Within BLYP, BiInSeTe (R3m) (1 + 1 superlattice) is found to have a hole mass (harmonic mean over directions) of 0.254 m_e, a shear modulus (Hill average) of 12.32 GPa, a Young's modulus (Hill average) of 30.76 GPa, a highest zone-centre vibration of the computed cell of 118.2 cm⁻¹, a Poisson's ratio (Hill average) of 0.248 and a longitudinal speed of sound in a polycrystal of 2.473 km/s. BiInSe2 (R-3m) was studied in N12, where its elastic constant C44 equals 28.37 GPa, its Poisson's ratio (Hill average) equals 0.260, its longitudinal speed of sound in a polycrystal equals 3.013 km/s, its transverse speed of sound in a polycrystal equals 1.717 km/s and its elastic Debye temperature equals 186.2 K. As measured, NaNbO3 (Pm-3m) has a band gap of 3.29 eV (cubic perovskite). NaNbO3 (Pm-3m) was studied in LDA (VWN), where its theoretical band gap equals 1.63 eV. Within SevenNet-l3i5 (machine-learned potential), N4OSSi4 (Cm) is found to have a volume of 12.8 Å³/atom.